Calculated properties

When tetrakis(dimethylamido)hafnium adsorbed on a full inhibitor layer of acetic acid (bound by AcOH + OH* → C2H3O2* + H2O; 3.4 per nm²), less one molecule per cell, on a-SiO2 slab with 4.1 surface OH per nm² (1.45 nm² periodic slab, gas held at 10 Pa) is calculated with transition-state theory on HSE06-D3(BJ)//r2SCAN+rVV10 (remark: not checked against measurements; one patch of a glass that a learned potential made; the slab has a lower form; with estimated vibrations), the log10 of the equilibrium fractional coverage by the intact molecule, ignoring reactions (250 °C) is -10.7.